Calculated properties

SiO2 on the polar faces of GaN, added Ge atom (bonded to 3 N at 1.99 to 2.08 Å; 0.4 Å into the GaN from the interface at the Ga face (0001) of GaN) at a Ga dangling bond (backed by three N) with Ge in place of the Ga (charge 0; 0.4 Å into the GaN from the interface at the Ga face (0001) of GaN) in a stack by HSE06 ΔSCF (remark: atoms' shifts narrowly missed their lab check; one small model of the interface) → Ge 2p BE shift with respect to GeH4 vapour (energy zero: GaN valence band maximum for the solid, vacuum level for the vapour) -9.26 eV